DFT results

Compound & Case & Functional & Remark & Isotropic ⁶⁷Zn hyperfine coupling [MHz] & Principal ⁶⁷Zn hyperfine value (smallest in size) [MHz] & Principal ⁶⁷Zn hyperfine value (middle in size) [MHz] & Principal ⁶⁷Zn hyperfine value (largest in size) [MHz] \\
\hline
Ga-Zn-O in the amorphous phase (Ga:Zn at. ratio 1:5) & Zn atom (neighbours O at 1.93, 1.97 and 2.04 Å; nearest metal Zn at 2.75 Å; 2.04 Å from the defect) at an O vacancy holding one H (charge 0; as H on metal; the missing O was bonded to 4 Zn; nearest metals Zn at 2.0 Å, Zn at 2.0 Å, Zn at 2.1 Å, Zn at 2.3 Å and Zn at 3.5 Å) & HSE06 on r²SCAN geometries & not checked against measurements; a learned potential made the glass; it may ionize in a larger cell; the isotropic part lacks core polarization; this form is never the stable one in HSE06 & 312 & 299 & 303 & 333 \\